Simulation summary

compound & symmetry & system & measured & theory & result \\
\hline
RhCuTi2 & P4/mmm, #123 & - & - & PBEsol & C13 161.4 GPa; C33 200.8 GPa; C44 59.70 GPa; isotropically averaged Drude plasma energy 4.075 eV; intraband plasma frequency ωp (E ∥ ab) 4.462 eV; c-axis Drude plasma frequency 3.164 eV \\
B1 KBr & - & - & density = 2.75 g/cm³ (NaCl type, 293 K, X-ray), a = 6.6 Å (NaCl type, 298 K) & PBEsol & theoretical density 2.804 g/cc; average nearest-neighbour interatomic distance 3.278 Å; a 6.556 Å; average distance from the Br site to its 6 nearest neighbors 3.278 Å \\
cubic BaF2 & Fm-3m & - & shear modulus = 25.5 GPa, Young's modulus = 65.6 GPa, C11 = 89.48 GPa (fluorite, single crystal, 295 K, adiabatic), C12 = 41.57 GPa (single crystal, 298 K), C44 = 25.68 GPa (single crystal, 298 K), Poisson's ratio = 0.303 (295 K, Hill average of single-crystal elastic constants) & PET-OMAD-S (machine-learned potential) & shear modulus (VRH average) 22.16 GPa; Young's modulus (Voigt–Reuss–Hill average) 59.55 GPa; C11 91.56 GPa; C12 49.36 GPa; C44 22.90 GPa; VRH Poisson's ratio 0.344 \\
Li3Ga2 & R-3m, #166 & +1.8% [0001]/[11-20] shear strain & - & PBEsol & D(E) averaged from about 0.2 eV below to about 0.2 eV above EF 0.184 states/eV per atom; isotropically averaged Drude plasma energy 5.654 eV; (ρλ)_avg over directions 15.22 10⁻¹⁶ Ω m²; ΔE vs. the undeformed cell 0.418 meV/atom; shearing stress (τ) 0.516 GPa \\